BaTaF7 [P21/c, #14]
functional: r²SCAN
E_hull: 63 meV/atom
atomization energy per atom: 5.58 eV per atom
density ρ: 4.96 g/cm^3
spin-orbit-corrected formation energy per atom: -3.786 eV per atom

K4Pa3SnO12 [Im-3m, #229]
functional: r²SCAN
ε2 at 0.5 eV excluding the intraband (Drude) term: 2.7
ε2 at 0.75 eV excluding the intraband (Drude) term: 0.74
ε2 at 1 eV excluding the intraband (Drude) term: 0.62
ε2 at 1.25 eV excluding the intraband (Drude) term: 0.75
ε2 at 1.5 eV excluding the intraband (Drude) term: 0.62
ε2 at 2 eV excluding the intraband (Drude) term: 0.35

C4H4MnN8O2 [P21/c, #14]
functional: r2SCAN+rVV10 shifted to the HSE06 gap
theoretical absorption threshold measured from the band-gap energy: 0.09 eV
photon energy at which the direct absorption coefficient reaches 10 μm⁻¹: 2.22 eV
direct absorption coefficient at 589 nm: 0.00 per μm
ideal PCE at 0.5 μm absorber thickness (direct transitions only): 16.9 %

YSc4Pd5 [P4/mmm, #123]
functional: r²SCAN
wavelength of the reflectance dip: 420 nm
reflectivity at the dip wavelength: 23 %

LiMg2OsH7 [P63/mmc]
functional: r²SCAN
Bader volume averaged over Li sites: 3.8 Å^3
Bader volume averaged over Mg sites: 5.7 Å^3
Bader volume averaged over Os sites: 20.4 Å^3
Bader volume averaged over H sites: 9.4 Å^3

LiIO4 [P21/c, #14]
functional: r²SCAN
hole effective mass at 9° from the c axis: 4.0 m_e
effective mass of holes in the b direction: 6.7 m_e
mh at 9° to the (100) plane normal: 17 m_e

Sc2HfNi [Cmcm, #63]
functional: r²SCAN
N(EF) with SOC: 1.02 per eV per atom
SOC-corrected cohesive energy: 4.87 eV per atom

ordered Na0.5Li0.5GeCl3 [R3, #146]
functional: r2SCAN+rVV10
effective hole mass parallel to the ab plane: 1.5 m_e
c-axis hole effective mass: 1.9 m_e